{"formula": "ordered Mg0.5Hg0.5Te", "sg": "I-42d", "case": "temperature: 300, mass of: Mg, mass: 200.6", "xc": "Boltzmann equation in r²SCAN, with Mg's mass set to 200.6", "mean lattice thermal conductivity at 300 K by the Boltzmann equation in r2SCAN, with one element's mass changed [W/(m K)]": 1.15, "lattice thermal conductivity in its best direction at 300 K by the Boltzmann equation in r2SCAN, with one element's mass changed [W/(m K)]": 1.18, "lattice thermal conductivity in its worst direction at 300 K by the Boltzmann equation in r2SCAN, with one element's mass changed [W/(m K)]": 1.13, "ratio of the best direction's lattice thermal conductivity to the worst's at 300 K by the Boltzmann equation in r2SCAN, with one element's mass changed": 1.04, "mean lattice thermal conductivity with one isotope of each element at 300 K by the Boltzmann equation in r2SCAN, with one element's mass changed [W/(m K)]": 1.15, "mean width of the phonons, as a share of their frequency, at 300 K by the Boltzmann equation in r2SCAN, with one element's mass changed [%]": 3.62}
{"formula": "Mg2ZnSeS2", "sg": "Cmc21", "case": "temperature: 300, mass of: Se, mass: 32.1", "xc": "Boltzmann equation in r²SCAN, with Se's mass set to 32.1", "mean lattice thermal conductivity at 300 K by the Boltzmann equation in r2SCAN, with one element's mass changed [W/(m K)]": 12.50, "lattice thermal conductivity in its best direction at 300 K by the Boltzmann equation in r2SCAN, with one element's mass changed [W/(m K)]": 13.93, "lattice thermal conductivity in its worst direction at 300 K by the Boltzmann equation in r2SCAN, with one element's mass changed [W/(m K)]": 11.44, "ratio of the best direction's lattice thermal conductivity to the worst's at 300 K by the Boltzmann equation in r2SCAN, with one element's mass changed": 1.22, "mean lattice thermal conductivity with one isotope of each element at 300 K by the Boltzmann equation in r2SCAN, with one element's mass changed [W/(m K)]": 13.02, "mean width of the phonons, as a share of their frequency, at 300 K by the Boltzmann equation in r2SCAN, with one element's mass changed [%]": 0.93}
{"formula": "ordered CuBSe0.5S1.5", "sg": "C2", "case": "temperature: 300, mass of: Cu, mass: 107.9", "xc": "Boltzmann equation in r²SCAN, with Cu's mass set to 107.9", "mean lattice thermal conductivity at 300 K by the Boltzmann equation in r2SCAN, with one element's mass changed [W/(m K)]": 8.53, "lattice thermal conductivity in its best direction at 300 K by the Boltzmann equation in r2SCAN, with one element's mass changed [W/(m K)]": 9.37, "lattice thermal conductivity in its worst direction at 300 K by the Boltzmann equation in r2SCAN, with one element's mass changed [W/(m K)]": 7.53, "ratio of the best direction's lattice thermal conductivity to the worst's at 300 K by the Boltzmann equation in r2SCAN, with one element's mass changed": 1.24, "mean lattice thermal conductivity with one isotope of each element at 300 K by the Boltzmann equation in r2SCAN, with one element's mass changed [W/(m K)]": 8.67, "mean width of the phonons, as a share of their frequency, at 300 K by the Boltzmann equation in r2SCAN, with one element's mass changed [%]": 1.83}
{"formula": "P2Sn2Sr", "sg": "R-3m", "case": "temperature: 300, mass of: P, mass: 75.0", "xc": "Boltzmann equation in r²SCAN, with P's mass set to 75", "remark": "without scattering by electrons", "mean lattice thermal conductivity at 300 K by the Boltzmann equation in r2SCAN, with one element's mass changed [W/(m K)]": 4.38, "lattice thermal conductivity in its best direction at 300 K by the Boltzmann equation in r2SCAN, with one element's mass changed [W/(m K)]": 5.23, "lattice thermal conductivity in its worst direction at 300 K by the Boltzmann equation in r2SCAN, with one element's mass changed [W/(m K)]": 2.68, "ratio of the best direction's lattice thermal conductivity to the worst's at 300 K by the Boltzmann equation in r2SCAN, with one element's mass changed": 1.95, "mean lattice thermal conductivity with one isotope of each element at 300 K by the Boltzmann equation in r2SCAN, with one element's mass changed [W/(m K)]": 4.45, "lattice thermal conductivity along a at 300 K by the Boltzmann equation in r2SCAN, with one element's mass changed [W/(m K)]": 5.23}
{"formula": "ordered MgTe0.75S0.25", "sg": "Pmm2", "case": "temperature: 300, mass of: S, mass: 79.0", "xc": "Boltzmann equation in r²SCAN+rVV10, with S's mass set to 79", "mean lattice thermal conductivity at 300 K by the Boltzmann equation in r2SCAN, with one element's mass changed [W/(m K)]": 8.97, "lattice thermal conductivity in its best direction at 300 K by the Boltzmann equation in r2SCAN, with one element's mass changed [W/(m K)]": 10.38, "lattice thermal conductivity in its worst direction at 300 K by the Boltzmann equation in r2SCAN, with one element's mass changed [W/(m K)]": 7.89, "ratio of the best direction's lattice thermal conductivity to the worst's at 300 K by the Boltzmann equation in r2SCAN, with one element's mass changed": 1.32, "mean lattice thermal conductivity with one isotope of each element at 300 K by the Boltzmann equation in r2SCAN, with one element's mass changed [W/(m K)]": 9.36, "mean width of the phonons, as a share of their frequency, at 300 K by the Boltzmann equation in r2SCAN, with one element's mass changed [%]": 0.87}
{"formula": "Ca2Hf3O8", "sg": "C2/m", "case": "temperature: 300, mass of: Hf, mass: 40.0", "xc": "Boltzmann equation in r²SCAN, with Hf's mass set to 40", "mean lattice thermal conductivity at 300 K by the Boltzmann equation in r2SCAN, with one element's mass changed [W/(m K)]": 8.60, "lattice thermal conductivity in its best direction at 300 K by the Boltzmann equation in r2SCAN, with one element's mass changed [W/(m K)]": 10.35, "lattice thermal conductivity in its worst direction at 300 K by the Boltzmann equation in r2SCAN, with one element's mass changed [W/(m K)]": 6.46, "ratio of the best direction's lattice thermal conductivity to the worst's at 300 K by the Boltzmann equation in r2SCAN, with one element's mass changed": 1.60, "mean lattice thermal conductivity with one isotope of each element at 300 K by the Boltzmann equation in r2SCAN, with one element's mass changed [W/(m K)]": 8.64, "mean width of the phonons, as a share of their frequency, at 300 K by the Boltzmann equation in r2SCAN, with one element's mass changed [%]": 1.56}
{"formula": "Al2MgN4Si", "sg": "I-42m", "case": "temperature: 300, mass of: Al, mass: 69.7", "xc": "Boltzmann equation in r²SCAN, with Al's mass set to 69.7", "mean lattice thermal conductivity at 300 K by the Boltzmann equation in r2SCAN, with one element's mass changed [W/(m K)]": 99.96, "lattice thermal conductivity in its best direction at 300 K by the Boltzmann equation in r2SCAN, with one element's mass changed [W/(m K)]": 103.96, "lattice thermal conductivity in its worst direction at 300 K by the Boltzmann equation in r2SCAN, with one element's mass changed [W/(m K)]": 91.96, "ratio of the best direction's lattice thermal conductivity to the worst's at 300 K by the Boltzmann equation in r2SCAN, with one element's mass changed": 1.13, "mean lattice thermal conductivity with one isotope of each element at 300 K by the Boltzmann equation in r2SCAN, with one element's mass changed [W/(m K)]": 102.11, "mean width of the phonons, as a share of their frequency, at 300 K by the Boltzmann equation in r2SCAN, with one element's mass changed [%]": 0.32}
{"formula": "AgAlTe4Zn2", "sg": "I-42m", "case": "temperature: 300, mass of: Ag, mass: 65.4", "xc": "Boltzmann equation in r²SCAN, with Ag's mass set to 65.4", "mean lattice thermal conductivity at 300 K by the Boltzmann equation in r2SCAN, with one element's mass changed [W/(m K)]": 5.96, "lattice thermal conductivity in its best direction at 300 K by the Boltzmann equation in r2SCAN, with one element's mass changed [W/(m K)]": 6.07, "lattice thermal conductivity in its worst direction at 300 K by the Boltzmann equation in r2SCAN, with one element's mass changed [W/(m K)]": 5.72, "ratio of the best direction's lattice thermal conductivity to the worst's at 300 K by the Boltzmann equation in r2SCAN, with one element's mass changed": 1.06, "mean lattice thermal conductivity with one isotope of each element at 300 K by the Boltzmann equation in r2SCAN, with one element's mass changed [W/(m K)]": 6.05, "mean width of the phonons, as a share of their frequency, at 300 K by the Boltzmann equation in r2SCAN, with one element's mass changed [%]": 1.27}
{"formula": "alpha-GaN", "case": "temperature: 300, mass of: N, mass: 31.0", "xc": "Boltzmann equation in r²SCAN, with N's mass set to 31", "mean lattice thermal conductivity at 300 K by the Boltzmann equation in r2SCAN, with one element's mass changed [W/(m K)]": 150.57, "lattice thermal conductivity in its best direction at 300 K by the Boltzmann equation in r2SCAN, with one element's mass changed [W/(m K)]": 152.52, "lattice thermal conductivity in its worst direction at 300 K by the Boltzmann equation in r2SCAN, with one element's mass changed [W/(m K)]": 146.67, "ratio of the best direction's lattice thermal conductivity to the worst's at 300 K by the Boltzmann equation in r2SCAN, with one element's mass changed": 1.04, "mean lattice thermal conductivity with one isotope of each element at 300 K by the Boltzmann equation in r2SCAN, with one element's mass changed [W/(m K)]": 157.79, "mean width of the phonons, as a share of their frequency, at 300 K by the Boltzmann equation in r2SCAN, with one element's mass changed [%]": 0.31}
{"formula": "BaO6W2", "sg": "C2/m", "case": "temperature: 300, mass of: Ba, mass: 24.0", "xc": "Boltzmann equation in r²SCAN, with Ba's mass set to 24", "mean lattice thermal conductivity at 300 K by the Boltzmann equation in r2SCAN, with one element's mass changed [W/(m K)]": 6.14, "lattice thermal conductivity in its best direction at 300 K by the Boltzmann equation in r2SCAN, with one element's mass changed [W/(m K)]": 7.79, "lattice thermal conductivity in its worst direction at 300 K by the Boltzmann equation in r2SCAN, with one element's mass changed [W/(m K)]": 3.46, "ratio of the best direction's lattice thermal conductivity to the worst's at 300 K by the Boltzmann equation in r2SCAN, with one element's mass changed": 2.25, "mean lattice thermal conductivity with one isotope of each element at 300 K by the Boltzmann equation in r2SCAN, with one element's mass changed [W/(m K)]": 6.16, "mean width of the phonons, as a share of their frequency, at 300 K by the Boltzmann equation in r2SCAN, with one element's mass changed [%]": 2.04}
{"formula": "ordered ZnSnSb0.5P1.5", "sg": "C2", "case": "temperature: 300, mass of: Sb, mass: 31.0", "xc": "Boltzmann equation in r²SCAN+rVV10, with Sb's mass set to 31", "mean lattice thermal conductivity at 300 K by the Boltzmann equation in r2SCAN, with one element's mass changed [W/(m K)]": 27.75, "lattice thermal conductivity in its best direction at 300 K by the Boltzmann equation in r2SCAN, with one element's mass changed [W/(m K)]": 29.21, "lattice thermal conductivity in its worst direction at 300 K by the Boltzmann equation in r2SCAN, with one element's mass changed [W/(m K)]": 26.04, "ratio of the best direction's lattice thermal conductivity to the worst's at 300 K by the Boltzmann equation in r2SCAN, with one element's mass changed": 1.12, "mean lattice thermal conductivity with one isotope of each element at 300 K by the Boltzmann equation in r2SCAN, with one element's mass changed [W/(m K)]": 31.04, "mean width of the phonons, as a share of their frequency, at 300 K by the Boltzmann equation in r2SCAN, with one element's mass changed [%]": 0.41}
{"formula": "AlSe", "sg": "R3m", "case": "temperature: 300, mass of: Al, mass: 69.7", "xc": "Boltzmann equation in r²SCAN+rVV10, with Al's mass set to 69.7", "mean lattice thermal conductivity at 300 K by the Boltzmann equation in r2SCAN, with one element's mass changed [W/(m K)]": 17.90, "lattice thermal conductivity in its best direction at 300 K by the Boltzmann equation in r2SCAN, with one element's mass changed [W/(m K)]": 26.01, "lattice thermal conductivity in its worst direction at 300 K by the Boltzmann equation in r2SCAN, with one element's mass changed [W/(m K)]": 1.69, "ratio of the best direction's lattice thermal conductivity to the worst's at 300 K by the Boltzmann equation in r2SCAN, with one element's mass changed": 15.42, "mean lattice thermal conductivity with one isotope of each element at 300 K by the Boltzmann equation in r2SCAN, with one element's mass changed [W/(m K)]": 18.64, "mean width of the phonons, as a share of their frequency, at 300 K by the Boltzmann equation in r2SCAN, with one element's mass changed [%]": 0.67}
{"formula": "Sb2Se3", "sg": "P21/c", "case": "temperature: 300, mass of: Se, mass: 32.1", "xc": "Boltzmann equation in r²SCAN+rVV10, with Se's mass set to 32.1", "mean lattice thermal conductivity at 300 K by the Boltzmann equation in r2SCAN, with one element's mass changed [W/(m K)]": 1.62, "lattice thermal conductivity in its best direction at 300 K by the Boltzmann equation in r2SCAN, with one element's mass changed [W/(m K)]": 2.37, "lattice thermal conductivity in its worst direction at 300 K by the Boltzmann equation in r2SCAN, with one element's mass changed [W/(m K)]": 0.78, "ratio of the best direction's lattice thermal conductivity to the worst's at 300 K by the Boltzmann equation in r2SCAN, with one element's mass changed": 3.04, "mean lattice thermal conductivity with one isotope of each element at 300 K by the Boltzmann equation in r2SCAN, with one element's mass changed [W/(m K)]": 1.64, "mean width of the phonons, as a share of their frequency, at 300 K by the Boltzmann equation in r2SCAN, with one element's mass changed [%]": 2.32}
{"formula": "HgGa4Sb4Te", "sg": "Cm", "case": "temperature: 300, mass of: Hg, mass: 69.7", "xc": "Boltzmann equation in r²SCAN+rVV10, with Hg's mass set to 69.7", "mean lattice thermal conductivity at 300 K by the Boltzmann equation in r2SCAN, with one element's mass changed [W/(m K)]": 5.29, "lattice thermal conductivity in its best direction at 300 K by the Boltzmann equation in r2SCAN, with one element's mass changed [W/(m K)]": 6.39, "lattice thermal conductivity in its worst direction at 300 K by the Boltzmann equation in r2SCAN, with one element's mass changed [W/(m K)]": 4.68, "ratio of the best direction's lattice thermal conductivity to the worst's at 300 K by the Boltzmann equation in r2SCAN, with one element's mass changed": 1.36, "mean lattice thermal conductivity with one isotope of each element at 300 K by the Boltzmann equation in r2SCAN, with one element's mass changed [W/(m K)]": 5.34, "mean width of the phonons, as a share of their frequency, at 300 K by the Boltzmann equation in r2SCAN, with one element's mass changed [%]": 1.30}
{"formula": "chalcopyrite AlCuS2", "case": "temperature: 300, mass of: Al, mass: 63.5", "xc": "Boltzmann equation in r²SCAN, with Al's mass set to 63.5", "mean lattice thermal conductivity at 300 K by the Boltzmann equation in r2SCAN, with one element's mass changed [W/(m K)]": 9.26, "lattice thermal conductivity in its best direction at 300 K by the Boltzmann equation in r2SCAN, with one element's mass changed [W/(m K)]": 9.49, "lattice thermal conductivity in its worst direction at 300 K by the Boltzmann equation in r2SCAN, with one element's mass changed [W/(m K)]": 9.14, "ratio of the best direction's lattice thermal conductivity to the worst's at 300 K by the Boltzmann equation in r2SCAN, with one element's mass changed": 1.04, "mean lattice thermal conductivity with one isotope of each element at 300 K by the Boltzmann equation in r2SCAN, with one element's mass changed [W/(m K)]": 9.30, "mean width of the phonons, as a share of their frequency, at 300 K by the Boltzmann equation in r2SCAN, with one element's mass changed [%]": 3.04}
{"formula": "wurtzite MgTe", "case": "temperature: 300, mass of: Mg, mass: 127.6", "xc": "Boltzmann equation in r²SCAN+rVV10, with Mg's mass set to 127.6", "mean lattice thermal conductivity at 300 K by the Boltzmann equation in r2SCAN, with one element's mass changed [W/(m K)]": 7.46, "lattice thermal conductivity in its best direction at 300 K by the Boltzmann equation in r2SCAN, with one element's mass changed [W/(m K)]": 7.68, "lattice thermal conductivity in its worst direction at 300 K by the Boltzmann equation in r2SCAN, with one element's mass changed [W/(m K)]": 7.35, "ratio of the best direction's lattice thermal conductivity to the worst's at 300 K by the Boltzmann equation in r2SCAN, with one element's mass changed": 1.05, "mean lattice thermal conductivity with one isotope of each element at 300 K by the Boltzmann equation in r2SCAN, with one element's mass changed [W/(m K)]": 7.74, "mean width of the phonons, as a share of their frequency, at 300 K by the Boltzmann equation in r2SCAN, with one element's mass changed [%]": 1.38}
{"formula": "defect chalcopyrite Al2Te4Zn", "case": "temperature: 300, mass of: Al, mass: 69.7", "xc": "Boltzmann equation in r²SCAN+rVV10, with Al's mass set to 69.7", "mean lattice thermal conductivity at 300 K by the Boltzmann equation in r2SCAN, with one element's mass changed [W/(m K)]": 6.03, "lattice thermal conductivity in its best direction at 300 K by the Boltzmann equation in r2SCAN, with one element's mass changed [W/(m K)]": 6.62, "lattice thermal conductivity in its worst direction at 300 K by the Boltzmann equation in r2SCAN, with one element's mass changed [W/(m K)]": 5.74, "ratio of the best direction's lattice thermal conductivity to the worst's at 300 K by the Boltzmann equation in r2SCAN, with one element's mass changed": 1.15, "mean lattice thermal conductivity with one isotope of each element at 300 K by the Boltzmann equation in r2SCAN, with one element's mass changed [W/(m K)]": 6.16, "mean width of the phonons, as a share of their frequency, at 300 K by the Boltzmann equation in r2SCAN, with one element's mass changed [%]": 0.80}
{"formula": "BaCoMgN2", "sg": "C2/m", "case": "temperature: 300, mass of: Mg, mass: 63.0", "xc": "Boltzmann equation in r²SCAN, with Mg's mass set to 63", "remark": "without scattering by spins", "mean lattice thermal conductivity at 300 K by the Boltzmann equation in r2SCAN, with one element's mass changed [W/(m K)]": 4.20, "lattice thermal conductivity in its best direction at 300 K by the Boltzmann equation in r2SCAN, with one element's mass changed [W/(m K)]": 5.41, "lattice thermal conductivity in its worst direction at 300 K by the Boltzmann equation in r2SCAN, with one element's mass changed [W/(m K)]": 3.03, "ratio of the best direction's lattice thermal conductivity to the worst's at 300 K by the Boltzmann equation in r2SCAN, with one element's mass changed": 1.78, "mean lattice thermal conductivity with one isotope of each element at 300 K by the Boltzmann equation in r2SCAN, with one element's mass changed [W/(m K)]": 4.23, "lattice thermal conductivity along a at 300 K by the Boltzmann equation in r2SCAN, with one element's mass changed [W/(m K)]": 3.08}
{"formula": "scheelite-type AsO4Sm", "case": "temperature: 300, mass of: Sm, mass: 49.0", "xc": "Boltzmann equation in r²SCAN, with Sm's mass set to 49", "mean lattice thermal conductivity at 300 K by the Boltzmann equation in r2SCAN, with one element's mass changed [W/(m K)]": 11.36, "lattice thermal conductivity in its best direction at 300 K by the Boltzmann equation in r2SCAN, with one element's mass changed [W/(m K)]": 12.40, "lattice thermal conductivity in its worst direction at 300 K by the Boltzmann equation in r2SCAN, with one element's mass changed [W/(m K)]": 9.28, "ratio of the best direction's lattice thermal conductivity to the worst's at 300 K by the Boltzmann equation in r2SCAN, with one element's mass changed": 1.34, "mean lattice thermal conductivity with one isotope of each element at 300 K by the Boltzmann equation in r2SCAN, with one element's mass changed [W/(m K)]": 11.41, "mean width of the phonons, as a share of their frequency, at 300 K by the Boltzmann equation in r2SCAN, with one element's mass changed [%]": 1.09}
{"formula": "Hg2MgTe3", "sg": "Imm2", "case": "temperature: 300, mass of: Hg, mass: 112.4", "xc": "Boltzmann equation in r²SCAN+rVV10, with Hg's mass set to 112.4", "mean lattice thermal conductivity at 300 K by the Boltzmann equation in r2SCAN, with one element's mass changed [W/(m K)]": 0.82, "lattice thermal conductivity in its best direction at 300 K by the Boltzmann equation in r2SCAN, with one element's mass changed [W/(m K)]": 0.90, "lattice thermal conductivity in its worst direction at 300 K by the Boltzmann equation in r2SCAN, with one element's mass changed [W/(m K)]": 0.70, "ratio of the best direction's lattice thermal conductivity to the worst's at 300 K by the Boltzmann equation in r2SCAN, with one element's mass changed": 1.30, "mean lattice thermal conductivity with one isotope of each element at 300 K by the Boltzmann equation in r2SCAN, with one element's mass changed [W/(m K)]": 0.82, "mean width of the phonons, as a share of their frequency, at 300 K by the Boltzmann equation in r2SCAN, with one element's mass changed [%]": 6.50}
{"formula": "BaO12Sr2Y6", "sg": "P-6", "case": "temperature: 300, mass of: Ba, mass: 27.0", "xc": "Boltzmann equation in r²SCAN, with Ba's mass set to 27", "mean lattice thermal conductivity at 300 K by the Boltzmann equation in r2SCAN, with one element's mass changed [W/(m K)]": 3.50, "lattice thermal conductivity in its best direction at 300 K by the Boltzmann equation in r2SCAN, with one element's mass changed [W/(m K)]": 6.17, "lattice thermal conductivity in its worst direction at 300 K by the Boltzmann equation in r2SCAN, with one element's mass changed [W/(m K)]": 2.17, "ratio of the best direction's lattice thermal conductivity to the worst's at 300 K by the Boltzmann equation in r2SCAN, with one element's mass changed": 2.85, "mean lattice thermal conductivity with one isotope of each element at 300 K by the Boltzmann equation in r2SCAN, with one element's mass changed [W/(m K)]": 3.51, "mean width of the phonons, as a share of their frequency, at 300 K by the Boltzmann equation in r2SCAN, with one element's mass changed [%]": 3.16}
{"formula": "BeHgTe2", "sg": "I-42d", "case": "temperature: 300, mass of: Hg, mass: 65.4", "xc": "Boltzmann equation in r²SCAN, with Hg's mass set to 65.4", "mean lattice thermal conductivity at 300 K by the Boltzmann equation in r2SCAN, with one element's mass changed [W/(m K)]": 3.33, "lattice thermal conductivity in its best direction at 300 K by the Boltzmann equation in r2SCAN, with one element's mass changed [W/(m K)]": 3.52, "lattice thermal conductivity in its worst direction at 300 K by the Boltzmann equation in r2SCAN, with one element's mass changed [W/(m K)]": 2.96, "ratio of the best direction's lattice thermal conductivity to the worst's at 300 K by the Boltzmann equation in r2SCAN, with one element's mass changed": 1.19, "mean lattice thermal conductivity with one isotope of each element at 300 K by the Boltzmann equation in r2SCAN, with one element's mass changed [W/(m K)]": 3.37, "mean width of the phonons, as a share of their frequency, at 300 K by the Boltzmann equation in r2SCAN, with one element's mass changed [%]": 1.80}
{"formula": "half-Heusler NiSnTh", "case": "temperature: 300, mass of: Th, mass: 152.7", "xc": "Boltzmann equation in r²SCAN, with Th's mass set to 152.7", "mean lattice thermal conductivity at 300 K by the Boltzmann equation in r2SCAN, with one element's mass changed [W/(m K)]": 7.80, "lattice thermal conductivity in its best direction at 300 K by the Boltzmann equation in r2SCAN, with one element's mass changed [W/(m K)]": 7.80, "lattice thermal conductivity in its worst direction at 300 K by the Boltzmann equation in r2SCAN, with one element's mass changed [W/(m K)]": 7.80, "ratio of the best direction's lattice thermal conductivity to the worst's at 300 K by the Boltzmann equation in r2SCAN, with one element's mass changed": 1.00, "mean lattice thermal conductivity with one isotope of each element at 300 K by the Boltzmann equation in r2SCAN, with one element's mass changed [W/(m K)]": 8.01, "mean width of the phonons, as a share of their frequency, at 300 K by the Boltzmann equation in r2SCAN, with one element's mass changed [%]": 0.97}
{"formula": "GaLiS2", "sg": "Pna21", "case": "temperature: 300, mass of: Li, mass: 63.5", "xc": "Boltzmann equation in r²SCAN, with Li's mass set to 63.5", "mean lattice thermal conductivity at 300 K by the Boltzmann equation in r2SCAN, with one element's mass changed [W/(m K)]": 6.37, "lattice thermal conductivity in its best direction at 300 K by the Boltzmann equation in r2SCAN, with one element's mass changed [W/(m K)]": 6.89, "lattice thermal conductivity in its worst direction at 300 K by the Boltzmann equation in r2SCAN, with one element's mass changed [W/(m K)]": 6.03, "ratio of the best direction's lattice thermal conductivity to the worst's at 300 K by the Boltzmann equation in r2SCAN, with one element's mass changed": 1.14, "mean lattice thermal conductivity with one isotope of each element at 300 K by the Boltzmann equation in r2SCAN, with one element's mass changed [W/(m K)]": 6.55, "mean width of the phonons, as a share of their frequency, at 300 K by the Boltzmann equation in r2SCAN, with one element's mass changed [%]": 1.53}